RPBE predicts that a neutral O vacancy (V(O)) (next to 1 Hf and 2 Zr) in monoclinic Hf2ZrTiO8 [Pm] (24 atoms per supercell) has a theoretical largest gap near EF of 2.787 eV and a theoretical electronic gap between occupied and empty levels of 0.053 eV.